At the OFR2 level, Y2Rh3Si (space group R-3m, rhombohedral) shows a density of states within about 0.2 eV of the Fermi level of 0.514 states/eV per atom.
At the DFT (PBEsol) level, HfRhNiCu (space group Pmmm) shows a density of states within about 0.2 eV of the Fermi level of 0.293 states/eV per atom, a mean Fermi velocity of 2.879 10⁵ m/s, a shear modulus (Hill average) of 85.27 GPa, a Young's modulus (Hill average) of 224.0 GPa, a Poisson's ratio (Hill average) of 0.314 and a longitudinal speed of sound in a polycrystal of 5.049 km/s.
According to LDA (VWN), δ-AuSn (space group P6_3/mmc, hexagonal) (+1% [11-20] uniaxial strain) has a density of states within about 0.2 eV of the Fermi level of 0.331 states/eV per atom and a mean Fermi velocity of 11.31 10⁵ m/s.
According to MS0, WNi3Ga2 (space group P4/mmm, tetragonal) has a density of states within about 0.2 eV of the Fermi level of 0.595 states/eV per atom.
According to HSE03+SOC, BaPtAuGe2 (space group I-4m2, tetragonal) has a density of states within about 0.2 eV of the Fermi level of 0.492 states/eV per atom.
At the DFT-LDA level, La2RuPd (space group P4/mmm) shows a density of states within about 0.2 eV of the Fermi level of 0.347 states/eV per atom.
According to hybrid DFT (HSE06), AlB2-type magnesium diboride (space group P6/mmm, hexagonal) (+3% [11-20] uniaxial strain) has a density of states within about 0.2 eV of the Fermi level of 0.189 states/eV per atom, a mean Fermi velocity of 9.455 10⁵ m/s, an energy relative to the unstrained cell of 11.10 meV/atom and a uniaxial stress, positive in tension of 12.44 GPa.
At the DFT (r2SCAN) level, La2AuCuGe2 (space group P-6m2, hexagonal) shows a density of states within about 0.2 eV of the Fermi level of 0.423 states/eV per atom, a Drude plasma energy (mean over directions) of 1.635 eV, a Drude plasma energy (in the basal plane) of 1.937 eV, a resistivity times mean free path, ρλ (mean over directions) of 62.87 10⁻¹⁶ Ω m², a resistivity times mean free path, ρλ (in the basal plane) of 46.83 10⁻¹⁶ Ω m² and a resistivity times mean free path, ρλ (along c) of 199.7 10⁻¹⁶ Ω m².
According to DFT (PBEsol), HfZrMo2Si2 (space group Cm) (on the lattice of HfZrTa2Si2) has a density of states within about 0.2 eV of the Fermi level of 0.636 states/eV per atom, a Drude plasma energy (mean over directions) of 2.248 eV and a resistivity times mean free path, ρλ (mean over directions) of 28.69 10⁻¹⁶ Ω m².
At the hybrid DFT (HSE06) level, PtAg5 (space group Cmmm, orthorhombic) shows a density of states within about 0.2 eV of the Fermi level of 0.225 states/eV per atom.
According to rMS-RPBEl, PdNiGe (space group P4/nmm, tetragonal) has a density of states within about 0.2 eV of the Fermi level of 0.166 states/eV per atom.
According to DFT-LDA, AgCu2SiS4 (space group I-42m) has a density of states within about 0.2 eV of the Fermi level of 0.684 states/eV per atom.
According to r²SCAN+SOC, Hf3TaBi2P2 (space group P3m1, trigonal) has a density of states within about 0.2 eV of the Fermi level of 0.312 states/eV per atom.
According to DFT (r2SCAN), Ir2Si3 (space group P-3m1, trigonal) (same cell size and shape as Co2Si3) has a density of states within about 0.2 eV of the Fermi level of 0.166 states/eV per atom, a Drude plasma energy (mean over directions) of 4.598 eV, a Drude plasma energy (in the basal plane) of 4.842 eV, a Drude plasma energy (along c) of 4.067 eV, a resistivity times mean free path, ρλ (mean over directions) of 18.68 10⁻¹⁶ Ω m² and a resistivity times mean free path, ρλ (in the basal plane) of 17.84 10⁻¹⁶ Ω m².
At the DFT (r2SCAN) level, ScAu4Sn (space group P6/mmm) shows a density of states within about 0.2 eV of the Fermi level of 0.374 states/eV per atom.
According to PBEsol+D3(BJ), InGa3P2Sb2 (space group Pm) (-4.5% uniaxial strain along [100], other dimensions held) has a density of states within about 0.2 eV of the Fermi level of 0.065 states/eV per atom.
At the r²SCAN+D3(BJ) level, ordered AgGaS0.5Se1.5 (space group R3m, rhombohedral) (same cell size and shape as In2Ga2SSe3) shows a density of states within about 0.2 eV of the Fermi level of 0.712 states/eV per atom.
According to AM05, SrRhZn (space group P-6m2, hexagonal) has a density of states within about 0.2 eV of the Fermi level of 0.349 states/eV per atom and a mean Fermi velocity of 6.790 10⁵ m/s.
According to hybrid DFT (HSE06), TiAgGa2 (space group P4/mmm) (on the lattice of ZrAgGa2) has a density of states within about 0.2 eV of the Fermi level of 0.366 states/eV per atom and a mean Fermi velocity of 5.855 10⁵ m/s.
According to DFT (r2SCAN), ordered In0.5Ga0.5P0.5Sb0.5 (space group P3m1, trigonal) (-3% (0001) biaxial strain, out-of-plane dimension fixed) has a density of states within about 0.2 eV of the Fermi level of 0.156 states/eV per atom, a mean Fermi velocity of 3.720 10⁵ m/s, an energy relative to the unstrained cell of 20.87 meV/atom and a mean in-plane stress, positive in tension of -4.158 GPa.
According to hybrid DFT (HSE06), ScZnIn2 (space group P4/mmm, tetragonal) has a density of states within about 0.2 eV of the Fermi level of 0.260 states/eV per atom, a mean Fermi velocity of 9.503 10⁵ m/s, a shear modulus (Hill average) of 46.44 GPa, a Young's modulus (Hill average) of 114.5 GPa, an elastic constant C11 of 128.0 GPa and an elastic constant C12 of 44.43 GPa.
At the vdW-DF-cx level, Zr6WPt (space group I4/mmm, tetragonal) (-0.8% [110] uniaxial strain) shows a density of states within about 0.2 eV of the Fermi level of 1.145 states/eV per atom.
According to hybrid DFT (HSE06), Sr2YS3 (space group P-3m1) has a density of states within about 0.2 eV of the Fermi level of 0.223 states/eV per atom.
According to AM05, CoSi (space group Immm) (+1.12% shear strain between [010] and [001]) has a density of states within about 0.2 eV of the Fermi level of 0.556 states/eV per atom and a mean Fermi velocity of 3.026 10⁵ m/s.
At the DFT-LDA level, V7Ge (space group Pm-3, cubic) shows a density of states within about 0.2 eV of the Fermi level of 0.967 states/eV per atom.
At the vdW-DF2 level, Sn2Ge4SiC (space group Fmm2, orthorhombic) (+0.8% [001] uniaxial strain) shows a density of states within about 0.2 eV of the Fermi level of 0.108 states/eV per atom, an energy relative to the unstrained cell of 0.258 meV/atom and a uniaxial stress, positive in tension of 0.534 GPa.
According to DFT (PBEsol), TiRuNiZn (space group Pmmm, orthorhombic) (same cell size and shape as ScRuNiZn) (remark: doubtful) has a density of states within about 0.2 eV of the Fermi level of 0.279 states/eV per atom.
According to DFT-LDA, BePbGe2P4 (space group I-4, tetragonal) has a density of states within about 0.2 eV of the Fermi level of 0.484 states/eV per atom.
According to DFT-LDA, VSTe (space group P-6m2, hexagonal) has a density of states within about 0.2 eV of the Fermi level of 1.030 states/eV per atom, a spin polarisation near the Fermi level of -8.62 % and a largest spin moment on one atom of 0.514 μB.
At the revTPSS level, W4V2CN (space group P-3m1, trigonal) shows a density of states within about 0.2 eV of the Fermi level of 0.778 states/eV per atom.
According to AM05, Ru4Al3Ge (space group P4/mmm) has a density of states within about 0.2 eV of the Fermi level of 0.710 states/eV per atom.
According to rev-vdW-DF2, TaZnSi2 (space group P4/mmm, tetragonal) (same cell size and shape as TaZnAl2) has a density of states within about 0.2 eV of the Fermi level of 0.655 states/eV per atom.